First-principles data

At the GGA-PBE level, GeSi4C4Sn (Imm2) shows a maximum first-shell Si–neighbour separation r_max of 1.961 Å.
According to GGA-PBEsol, SnSi2O6 (C2) (under uniaxial strain of -1% in the [001] direction) has a maximum first-shell Si–neighbour separation r_max of 1.639 Å and an average transverse strain of 0.262 %.
At the GGA-PBE level, FeB-type TiSi (under uniaxial strain of -1% in the [100] direction) shows a maximum first-shell Si–neighbour separation r_max of 2.755 Å and an average transverse strain of 0.268 %.
At the GGA-PBE level, RhSi (P21/c) (under uniaxial strain of -3.6% in the [001] direction) shows a maximum first-shell Si–neighbour separation r_max of 2.849 Å and an average transverse strain of 0.746 %.
At the GGA-PBEsol level, GeSi2O6 (C222) (-1% biaxial strain in the (001) plane) shows a maximum first-shell Si–neighbour separation r_max of 1.619 Å and a lattice strain Δd/d0 of the (001) planes of 1.233 %.
At the GGA-PBE level, ordered Ge0.2Si0.8C (Cm) (under uniaxial strain of -1.5% in the [010] direction) shows a maximum first-shell Si–neighbour separation r_max of 1.906 Å and an average transverse strain of 0.220 %.
According to GGA-PBE, ZrTiSi2 (Pmn21) (-4.5% biaxial strain in the (001) plane) has a maximum first-shell Si–neighbour separation r_max of 2.896 Å and a lattice strain Δd/d0 of the (001) planes of 2.603 %.
At the LDA level, GeSi3O8 (C2) (+0.8% biaxial strain in the (001) plane) shows a maximum first-shell Si–neighbour separation r_max of 1.619 Å and a lattice strain Δd/d0 of the (001) planes of 0.138 %.
According to GGA-PBE, ordered Ge2.5Si0.5N4 (Pm) (under uniaxial strain of +0.75% in the [010] direction) has a maximum first-shell Si–neighbour separation r_max of 1.800 Å and an average transverse strain of -0.145 %.
According to GGA-PBE, PtPd2NiSi4 (Pm) (-1.6% biaxial strain in the (001) plane) has a maximum first-shell Si–neighbour separation r_max of 2.831 Å and a lattice strain Δd/d0 of the (001) planes of 1.639 %.
According to LDA, C54-TiSi2 (under uniaxial strain of +1.2% in the [100] direction) has a maximum first-shell Si–neighbour separation r_max of 2.769 Å and an average transverse strain of -0.164 %.
At the GGA-PBEsol level, NbW2Si6 (C222) (under uniaxial strain of +3% in the [100] direction) shows a maximum first-shell Si–neighbour separation r_max of 2.799 Å and an average transverse strain of -0.486 %.
At the GGA-PBE level, ordered TiSi0.75Ge0.25 (P2/m) (under uniaxial strain of +1.5% in the [100] direction) shows a maximum first-shell Si–neighbour separation r_max of 3.084 Å and an average transverse strain of -0.370 %.
At the GGA-PBEsol level, IrCoNi2Si4 (Pm) ((001) plane strained biaxially by +1.2%) shows a maximum first-shell Si–neighbour separation r_max of 2.738 Å and a lattice strain Δd/d0 of the (001) planes of -1.185 %.
At the r²SCAN level, ordered Sn0.25Si1.25Ge0.5C (Cm) ((010) plane strained biaxially by +2.25%) shows a maximum first-shell Si–neighbour separation r_max of 2.303 Å and a lattice strain Δd/d0 of the (010) planes of -1.466 %.
At the GGA-PBEsol level, SiGe (Pmma) (at 6 GPa) shows a maximum first-shell Si–neighbour separation r_max of 2.356 Å and a relative volume variation of -6.159 %.
At the GGA-PBEsol level, RuMo3Si8 (Cmmm) (under uniaxial strain of +1% in the [010] direction) shows a maximum first-shell Si–neighbour separation r_max of 2.599 Å and an average transverse strain of -0.273 %.
At the GGA-PBEsol level, Ge3Si5 (Cm) (+1% uniaxial strain along [100]) shows a maximum first-shell Si–neighbour separation r_max of 2.414 Å and an average transverse strain of -0.172 %.
At the GGA-PBEsol level, CoPtSi2 (Pmc21) ((001) plane strained biaxially by +0.75%) shows a maximum first-shell Si–neighbour separation r_max of 2.724 Å and a lattice strain Δd/d0 of the (001) planes of -0.592 %.
According to GGA-PBEsol, W2MoSi6 (C222) ((100) plane strained biaxially by +1.2%) has a maximum first-shell Si–neighbour separation r_max of 2.705 Å and a lattice strain Δd/d0 of the (100) planes of -0.580 %.
According to GGA-PBE, SiO2 (Pna21) (under uniaxial strain of -1.5% in the [001] direction) has a maximum first-shell Si–neighbour separation r_max of 1.627 Å and an average transverse strain of 0.055 %.
According to GGA-PBEsol, NbSi3C2Ge2 (P3m1) (under 6 GPa pressure) (remark: doubtful: the result may have an error that comes from the set-up or the analysis) has a maximum first-shell Si–neighbour separation r_max of 2.565 Å.
At the GGA-PBE level, TiSi2O6 (C2) (under uniaxial strain of -1.2% in the [010] direction) shows a maximum first-shell Si–neighbour separation r_max of 1.636 Å and an average transverse strain of -0.003 %.
At the GGA-PBEsol level, AuSi4 (Ccce) (under 5 GPa pressure) shows a maximum first-shell Si–neighbour separation r_max of 2.566 Å and a relative volume variation of -3.938 %.
At the GGA-PBEsol level, SrTiSi2 (Pmc21) (under 2 GPa pressure) shows a maximum first-shell Si–neighbour separation r_max of 2.608 Å and a relative volume variation of -3.397 %.
At the GGA-PBE level, GeSiO4 (Cm) (-3% biaxial strain in the (100) plane) shows a maximum first-shell Si–neighbour separation r_max of 1.652 Å.
According to GGA-PBE, ordered Sn0.5Si1.5GeC (Cm) (under uniaxial strain of -1% in the [100] direction) has a maximum first-shell Si–neighbour separation r_max of 2.080 Å and an average transverse strain of 0.177 %.
According to GGA-PBE, Co2GeSi (P21) (-2.4% biaxial strain in the (100) plane) has a maximum first-shell Si–neighbour separation r_max of 2.858 Å and a lattice strain Δd/d0 of the (100) planes of 2.406 %.
At the GGA-PBEsol level, Mn2SiTeO7 (Cm) (-0.8% biaxial strain in the (001) plane) shows a maximum first-shell Si–neighbour separation r_max of 1.865 Å and a lattice strain Δd/d0 of the (001) planes of 0.406 %.
At the GGA-PBEsol level, Ti2SiGe (Pmmm) (-1.5% biaxial strain in the (001) plane) shows a maximum first-shell Si–neighbour separation r_max of 2.890 Å and a lattice strain Δd/d0 of the (001) planes of 1.865 %.
At the GGA-PBE level, CoNiSi2 (P21) (under uniaxial strain of +2% in the [001] direction) shows a maximum first-shell Si–neighbour separation r_max of 2.834 Å and an average transverse strain of -0.641 %.
According to GGA-PBEsol, ordered Si0.5Sn0.5 (Pmma) ((100) plane strained biaxially by -3.6%) has a maximum first-shell Si–neighbour separation r_max of 2.537 Å and a lattice strain Δd/d0 of the (100) planes of 2.728 %.